First-principles data

With RPBE on r2SCAN geometries, we obtain for Mo impurity in Re (P6₃/mmc, No. 194) (remark: the same calculation in r2SCAN missed its lab check on differences between solutes) an equilibrium activation energy of diffusion by vacancies, from its most stable site of 4.57 eV.